DFT results

Ta3CN2 (Amm2)
functional: DFT (PBEsol)
unit cell dimension a: 2.912 angstrom
lattice parameter b: 9.153 angstrom
unit-cell edge length c: 5.170 angstrom
density: 14.05 g cm⁻³
nearest-neighbor distance averaged over all atoms: 2.087 angstrom
minimum first-shell coordination distance d_min of C: 2.074 angstrom

Ni4AgCuSn2 (P4/mmm)
functional: DFT (PBE)
remark: doubtful
unit cell dimension a: 4.223 angstrom
unit-cell edge length c: 6.352 angstrom
maximum first-shell bond length around nickel: 3.355 angstrom

trigonal ordered MoS₀.₅Te₁.₅ (P3m1), -2% biaxial strain in the (0001) plane
functional: rev-vdW-DF2
unit cell dimension a: 3.369 angstrom
unit-cell edge length c: 13.74 angstrom
density: 7.457 g cm⁻³
nearest-neighbor distance averaged over all atoms: 2.620 angstrom
minimum first-shell coordination distance d_min of Mo: 2.439 angstrom
maximum first-shell bond length around molybdenum: 2.724 angstrom

monoclinic AlScGa₄N₆ (Cm), -2.4% uniaxial strain along [001]
functional: DFT (r2SCAN)
unit cell dimension a: 11.86 angstrom
lattice parameter b: 3.239 angstrom
unit-cell edge length c: 7.449 angstrom
density: 5.200 g cm⁻³
nearest-neighbor distance averaged over all atoms: 1.930 angstrom
minimum first-shell coordination distance d_min of Al: 1.872 angstrom